Relaxed structures from a DFT study of Ba on Hf's site next to S on O's site in HfO2 (P21/c); on the O site with 3 Hf at 2.04 to 2.14 Å

They can include metastable forms, forms that only their symmetry keeps from distorting, and reference structures, such as a clean host or a free molecule. Many lattices were held, and may come from another functional. Learned potentials proposed many of the starting structures, and made any amorphous part.

A supercell with the defect (1 Ba, 47 Hf, 95 O and 1 S atoms, charge -2), relaxed in r2SCAN:
144
Lattice="-4.2489 10.3633 -5.2169 4.2489 10.3633 5.2169 11.0918 -5.1816 -5.2374" pbc="T T T"
Ba 7.842 5.232 -9.016
O 5.973 6.695 -7.805
O 6.413 3.608 -7.658
O 6.658 9.119 -7.739
O 8.426 0.783 -7.02
O 3.309 5.993 -6.995
O 8.45 11.216 -6.99
Hf 5.032 10.184 -6.77
Hf 5.108 4.982 -6.74
Hf 7.32 2.339 -6.316
Hf 2.206 7.553 -6.328
S 8.216 5.603 -6.194
Hf 7.1 7.724 -6.246
O 8.978 -1.703 -6.062
O 9.234 3.179 -6.142
O 3.922 8.615 -6.056
O 8.98 8.578 -6.076
O 3.889 3.462 -6.038
O -1.226 8.627 -6.017
O 10.718 -3.806 -5.522
O 0.647 6.398 -5.353
O 5.73 1.248 -5.346
O 10.895 1.222 -5.318
O 10.92 6.414 -5.308
O 5.613 6.467 -5.255
O 10.827 11.532 -5.339
O 0.605 11.609 -5.318
O 5.679 11.629 -5.339
O 6.182 3.899 -5.088
O 1.134 9.088 -5.141
O 6.144 9.177 -5.104
O 8.016 1.747 -4.376
O 2.878 6.963 -4.368
O 2.895 12.108 -4.393
O 7.952 12.13 -4.398
Hf 9.768 -2.388 -4.162
Hf 9.771 2.774 -4.157
Hf -0.398 7.902 -4.158
Hf 9.689 13.126 -4.16
Hf -0.427 13.204 -4.152
Hf 4.657 2.82 -4.139
O 7.799 7.25 -4.076
Hf 4.621 7.982 -4.095
Hf 9.685 7.971 -4.134
Hf 4.637 13.159 -4.145
Hf 6.914 5.427 -3.763
Hf 6.843 0.208 -3.712
Hf 11.997 0.217 -3.705
Hf 1.777 5.374 -3.699
Hf 11.982 5.414 -3.693
Hf 11.961 10.542 -3.73
Hf 1.741 10.559 -3.692
Hf 6.845 10.59 -3.682
Hf 6.87 15.759 -3.712
O 8.579 -0.842 -3.451
O 8.613 4.321 -3.463
O 3.518 4.361 -3.465
O 3.52 9.571 -3.453
O 8.64 9.626 -3.492
O 3.492 14.7 -3.452
O 8.598 14.737 -3.47
O -1.095 9.525 -3.351
O 10.408 11.601 -2.761
O 5.276 1.333 -2.721
O 10.389 1.343 -2.736
O 0.197 6.484 -2.709
O 5.285 6.532 -2.695
O 10.356 6.499 -2.743
O 0.21 11.716 -2.67
O 5.296 11.712 -2.719
O 5.285 16.889 -2.74
O 5.796 -1.341 -2.519
O 5.815 3.845 -2.521
O 10.887 3.847 -2.528
O 0.686 3.854 -2.507
O 5.795 9.039 -2.502
O 10.879 8.98 -2.542
O 0.7 14.228 -2.49
O 5.79 14.202 -2.517
O 1.005 8.954 -2.42
O 7.558 0.843 -1.795
O 2.524 5.994 -1.791
O 7.561 5.952 -1.751
O 12.678 6.052 -1.826
O 2.502 11.218 -1.773
O 7.595 11.209 -1.781
O 2.51 16.38 -1.783
O 2.471 0.826 -1.744
Hf 9.342 10.158 -1.559
Hf 4.213 -0.228 -1.517
Hf -0.902 4.961 -1.517
Hf 4.29 4.979 -1.54
Hf 9.316 4.954 -1.537
Hf -0.614 10.013 -1.45
Hf 4.228 10.156 -1.523
Hf -0.916 15.3 -1.514
Hf 4.237 15.317 -1.545
Hf 1.344 2.418 -1.087
Hf 6.414 2.383 -1.096
Hf 11.5 2.386 -1.113
Hf 1.408 7.488 -1.055
Hf 6.454 7.549 -1.118
Hf 11.529 7.561 -1.103
Hf 1.334 12.752 -1.071
Hf 6.444 12.75 -1.085
Hf 1.292 17.902 -1.102
O 3.149 3.445 -0.917
O 8.169 3.398 -0.852
O 8.189 8.599 -0.873
O 13.108 3.522 -0.837
O 3.14 8.587 -0.812
O 3.075 13.806 -0.83
O 4.883 6.441 -0.091
O 9.963 6.436 -0.131
O 4.873 11.618 -0.126
O 0.025 19.238 -0.134
O 10.429 3.936 0.098
O 0.228 3.956 0.097
O 5.413 3.95 0.095
O 5.412 9.12 0.091
O 10.463 9.116 0.084
O 0.221 14.244 0.103
O 5.375 14.279 0.105
O 0.336 9.062 0.158
O 2.06 2.087 0.801
O 7.172 6.937 0.819
O 12.25 6.943 0.805
O 2.091 12.101 0.831
O 7.169 12.108 0.825
O 2.101 6.93 0.86
O 2.021 17.327 0.854
Hf 3.837 7.997 1.089
Hf 8.904 7.985 1.064
Hf 3.806 13.162 1.085
Hf 6.012 5.407 1.53
Hf 6.01 10.578 1.514
O 2.688 4.427 1.767
O 2.631 9.516 1.778
O 7.754 9.515 1.785
O 2.633 14.691 1.773
O 4.457 11.692 2.447
O 4.443 6.526 2.52
O 4.964 9.033 2.664
Hf 3.325 10.148 3.665
